## Bi2O2Te (I4/mmm, #139)
HSE12 results
remark: doubtful
theoretical min. direct gap: 1.950 eV